Calculated properties

MgCd₂MnS₄ (Pm)
functional: DFT-PBEsol
volume: 23.2 Å³/atom

In₈Te₃Se₃S₂ (Pm), ε_biax = -1% in the (001) plane
functional: HSE06@PBE
computed band gap: 1.10 eV

Ti₃CN₂ (P3̄m1)
functional: GFN1-xTB (tight binding)
shear modulus (Hill average): 113.3 GPa
Young's modulus (Hill average): 294.7 GPa
elastic constant C11: 402.2 GPa
elastic constant C12: 169.0 GPa
elastic constant C13: 166.0 GPa
elastic constant C33: 402.9 GPa

InGa₄As₂Sb₃ (I4̄m2)
functional: DFT-PBEsol
remark: doubtful
shear modulus (Hill average): 28.38 GPa
Young's modulus (Hill average): 72.57 GPa
elastic constant C11: 93.22 GPa
elastic constant C12: 30.01 GPa
elastic constant C13: 40.40 GPa
elastic constant C33: 83.58 GPa

LaAgZn (P6̄m2), uniaxially strained by -1% along [112̄0]
functional: PET-MAD-S 1.6 (machine-learned potential)
energy relative to the unstrained cell: 0.357 meV/atom
uniaxial stress, positive in tension: -0.459 GPa

Ni₃Fe (Pmmn)
functional: DFT-PBE
density of states within about 0.2 eV of the Fermi level: 0.846 states/eV per atom
spin polarisation near the Fermi level: -62.58 %
largest spin moment on one atom: 2.713 μB
expt.: Ni3Fe (phase not stated): ordered moment 2.91 μB (for Fe)

Ba₂ZrTiO₆ (P4mm)
functional: DFT-PBEsol
lattice constant a: 5.734 Å
lattice constant c: 4.167 Å
density: 6.179 g/cm³
mean distance to the nearest neighbour: 2.133 Å
shortest distance from Zr to its first shell of neighbours: 2.065 Å
longest distance from Zr to its first shell of neighbours: 2.102 Å

SnGeS₂, ultrathin sheet, -0.75% in-plane uniaxial strain perpendicular to the shortest lattice vector
functional: HSE06@PBE
computed band gap: 1.49 eV

iron oxychloride (P2/c), uniaxially strained by -1.5% along [100]
functional: rVV10
lattice constant a: 3.359 Å
lattice constant b: 7.839 Å
lattice constant c: 4.939 Å
density: 3.679 g/cm³
mean distance to the nearest neighbour: 2.068 Å
shortest distance from Cl to its first shell of neighbours: 2.365 Å
expt.: unstrained FeOCl (Pmmn): density 3.606 g/cm³ (single crystal, X-ray density)

MgCdZn₂Te₄ (Cm)
functional: MACE-MPA-0 (machine-learned potential)
shear modulus (Hill average): 15.87 GPa
Young's modulus (Hill average): 42.02 GPa

Sc₂In₂GaN₅ (R3m), ε_biax = -0.75% in the (0001) plane
functional: DFT (LDA)
strain normal to the (0001) plane: 0.433 %

calcite-type scandium borate, under an applied pressure of 6 GPa
functional: GW (G0W0 from PBE)
computed band gap: 7.05 eV